Computed values

Ir [Fm-3m], free-standing 1.09 nm thick (110) film, 8 atomic layers, with 9.5 Cl atoms/nm² adsorbed in an ordered layer on the top face, 300 K, current along [001] / RPBE on rescaled r²SCAN geometries (remark: not checked against measurements; functionals differ widely on its moments; the adsorbed atoms are so close that they probably repel and overlap) / conductance per unit width in the ballistic limit: 15.2 G₀/nm / ballistic conductance per unit cross-sectional area: 1.07 ×10¹⁵ S/m² / ballistic G/A as a fraction of the bulk value: 0.532 / conductivity relative to bulk at the same constant relaxation time: 0.247
NiAl [No. 221], unsupported 0.61-nm-thick nanosheet with (110) faces, made, slab of 3 atomic layers, ordered N adlayer (8.6 atoms/nm²) on the top surface, 300 K, transport along [11̄0] / PBEsol on rescaled r²SCAN geometries (remark: not checked against measurements) / G_ball/W (ΔEF = -0.2 eV): 3.17 G₀/nm / G_ball/W (ΔEF = -0.1 eV): 3.26 G₀/nm / G_ball/W (ΔEF = +0.1 eV): 3.43 G₀/nm / G_ball/W (ΔEF = +0.2 eV): 2.55 G₀/nm
Rh [No. 225], unsupported 0.66-nm-thick nanosheet with (111) faces, made, slab of 3 atomic layers, ordered Cl adlayer (8 atoms/nm²) on the top surface, 300 K, transport along [101̄] / DFT-r2SCAN (remark: not checked against measurements; the adsorbed atoms are so close that they probably repel and overlap) / G_ball/W (ΔEF = -0.2 eV): 14.0 G₀/nm / G_ball/W (ΔEF = -0.1 eV): 14.1 G₀/nm / G_ball/W (ΔEF = +0.1 eV): 12.4 G₀/nm / G_ball/W (ΔEF = +0.2 eV): 12.6 G₀/nm
Mo [No. 229], unsupported 0.63-nm-thick nanosheet with (100) faces, made, thickness 4 ML, temperature 300 K, current direction [011] / RPBE on rescaled r²SCAN geometries (remark: not checked against measurements; functionals differ widely on its moments) / conductance per unit width in the ballistic limit: 9.82 G₀/nm / ballistic conductance per unit cross-sectional area: 1.20 ×10¹⁵ S/m² / ballistic G/A as a fraction of the bulk value: 1.03 / conductivity relative to bulk at the same constant relaxation time: 0.524